Simulation summary

Compound, Symmetry, System, Method, Density of states N(E) averaged over approximately EF ± 0.2 eV [states/eV per atom]
orthorhombic Ga2IrZr, "Cmcm, orthorhombic", "(010) slab, 9.7-Å-thick slab", HSE12s, 0.556